Computed values

Calculations on HfSnO4 (hafnium tin oxide) in No. 65 with PBE yield an atomic volume of 12.7 Å3/atom.

With PBEsol, we obtain for CrFe4B2Si in No. 140 (under 2.5 GPa) an atomic volume of 9.4 Å3/atom.

With PBEsol, we obtain for the Mg-Al compound MgAl3 in No. 65 ((001) biaxial strain, ε = +3%) an atomic volume of 18.0 Å3/atom.

Calculations on the Ti-Ni-Al compound TiNiAl2 in No. 156 with PBE yield an atomic volume of 14.7 Å3/atom.

With PBEsol, we obtain for Nb2MoN3 (niobium molybdenum nitride) in No. 187 (+3% axial strain in the [1-100] direction) an atomic volume of 10.4 Å3/atom.

Calculations on the Ta-Zn compound TaZn2 in No. 65 with PBEsol yield an atomic volume of 15.0 Å3/atom.

Calculations on MgB2ZrO6 in No. 148 ((0001) biaxial strain, ε = -0.75%) with PBEsol yield an atomic volume of 9.8 Å3/atom.

With PET-OMAD-S (machine-learned potential), we obtain for Bi7Br3 (bismuth bromide) in No. 12 (under 3 GPa) an atomic volume of 29.3 Å3/atom.

With PBEsol, we obtain for Zn2SSe in No. 115 (-0.5% axial strain in the [100] direction) an atomic volume of 20.7 Å3/atom.

With rVV10, we obtain for WMo3Se4Te4 in No. 44 ((010) biaxial strain, ε = +1.5%) an atomic volume of 24.5 Å3/atom.

With PBEsol, we obtain for PbCuO2 (lead copper oxide) in No. 123 an atomic volume of 13.5 Å3/atom.

With MACE-MPA-0 (machine-learned potential), we obtain for BiSbTe3 in No. 62 (remark: doubtful: it relaxed to a cell whose proportions differ from the given one's by over 8%) an atomic volume of 37.5 Å3/atom.

With MACE-MPA-0 (machine-learned potential), we obtain for Sc2AlP3 in P-6m2 an atomic volume of 18.2 Å3/atom.

Calculations on Ge3BiGaTe6 in No. 160 ((0001) biaxial strain, ε = -2.4%) with rev-vdW-DF2 yield an atomic volume of 28.3 Å3/atom.

Calculations on In3Al2GaN3As3 in No. 8 with PBEsol yield an atomic volume of 18.8 Å3/atom.

Calculations on SrCaCo2O4 (strontium calcium cobalt oxide) in No. 139 ((110) biaxial strain, ε = -0.75%) with MACE-MPA-0 (machine-learned potential) yield an atomic volume of 13.0 Å3/atom.